DFT results

r2SCAN meta-GGA run on Cu5La3 [Cmcm], elements: metals (remark: another defect is cheaper) finished: energy of the cheapest swap of two unlike atoms = 1.58 eV
G₀W₀@r2SCAN run on SnTeO4F2 [P2/c] finished: calculated band gap by G0W0 = 4.06 eV
r2SCAN meta-GGA run on Cu2Ge2WSe4S4 [P-42m] finished: bulk modulus = 23 GPa
r2SCAN meta-GGA run on Al3Ga2Rh4 [I4/mmm] finished: bulk modulus = 188 GPa